Computed values

| Formula | Symmetry | Theory | Remark | Result |
|---|---|---|---|---|
| Sn₃TeS₂Se₃ | #156 | optB88-vdW | - | average volume per atom 26.6 Å³/atom |
| ordered CdS₀.₈Se₀.₂ | #44 | DFT (PBEsol) | without LO-TO splitting | highest optical phonon frequency at Γ 290 cm^-1 |
| lead phosphide (PbP) | #164 | optB86b-vdW | - | average v_F 7.665 10⁵ m/s |
| Cd₃S₂Se | #36 | r2SCAN meta-GGA | - | average volume per atom 26.5 Å³/atom |
| LiCu₂SbS₄ | #121 | HSEsol | - | calculated energy band gap 1.49 eV |
| Li₂TlAsBr₆ | #148 | r²SCAN+SOC | - | m_e* 0.63 mₑ |
| BaGaGe | P-6m2 | r2SCAN meta-GGA | - | ab-plane ρ × λ 16.36 10⁻¹⁶ Ω m²; c-axis resistivity–mean free path product 49.20 10⁻¹⁶ Ω m² |
| ordered SnS₀.₂Se₀.₈ | #139 | DFT (PBEsol) | - | G_Hill 30.32 GPa; polycrystalline Young's modulus (Hill) 77.29 GPa; C11 95.93 GPa; C12 63.50 GPa; C13 12.22 GPa; C33 146.7 GPa |